DFT results

When the 99Ru Mössbauer spectrum of MoRu2 (P63/mmc) is calculated with r2SCAN, the ⟨δ⟩ relative to Ru metal is 0.19 mm/s.

We ran r2SCAN on the 99Ru Mössbauer parameters of tetragonal Ru3Sc2Ti (P4/mmm) and found that its ⟨δ⟩ relative to Ru metal is -0.06 mm/s.